We ran WC on GaCu2Mn [Fm-3m, no. 225] (relaxed from I4/mmm) and found that its magnetic moment per atom is 0.89 μ_B/atom.

We ran OFR2 on PtRh5Fe2 [I4/mmm, no. 139] ((001)-plane biaxial strain: +3%, cell clamped out of plane) and found that its magnetic moment per atom is 1.00 μ_B/atom.